First-principles data

At the transition-state theory on r2SCAN+rVV10 level, the reaction Ta(NtBu)(NMe2)3 → C10H26N4Ta* + H* (by C-H scission; Ta(NtBu)(NMe2)3 = (tert-butylimido)tris(dimethylamido)tantalum) on bare Ru(0001) (1.01 nm² cell, gas at 10 Pa) (remark: this method missed its lab check on sticking probabilities; crowded by its periodic images; with estimated vibrations) shows a kB T² d ln k/dT for the reaction from the adsorbed state at 250 °C of 0.30 eV, a log10 of the pre-exponential factor for the reaction from the adsorbed state in s⁻¹ at 250 °C of 12.7, a log10(k/s⁻¹) from the adsorbed state at 250 °C of 9.8, a log kb (base 10, backward reaction, s⁻¹) at 250 °C of 2.0 and a log10 of the fraction of impinging molecules that react at 250 °C of 0.0. According to transition-state theory on rev-vdW-DF2//r2SCAN+rVV10, the reaction N-H* + Ru(tmm)(CO)3 → N-Ru(CO)3(tmm·H)* (Ru(tmm)(CO)3 = tricarbonyl(trimethylenemethane)ruthenium) at a full inhibitor layer of butylamine (bound by BuNH2 → C4H11N*; 1.7 per nm²) on amorphous Si3N4 with 4.3 NH2 and 4.3 NH per nm² (1.16 nm² cell, gas at 10 Pa) (remark: not checked against measurements; a higher saddle may lie on the way; an unconfirmed saddle; its edge-sharing tetrahedra may be unusually reactive; one patch of a glass that a learned potential made; the slab has a lower form; with estimated vibrations) has a kB T² d ln k/dT for the reaction from the adsorbed state at 250 °C of 1.26 eV, a log10(k/s⁻¹) from the adsorbed state at 250 °C of 0.2 and a log₁₀ of the forward reaction rate per surface site (s⁻¹) at 250 °C, back reaction ignored of -7.8.